When Al4P3As (Cm) (+2.4% biaxial strain in the (001) plane) is calculated with DFT (PBE) (remark: without LO-TO splitting), the highest zone-center phonon frequency is 407 cm-1. We ran GFN1-xTB (tight binding) on Ge9SnSi2 (No. 8) (uniaxial strain ε = +1.5% along [010]) and found that its volume is 24.6 Å³/atom.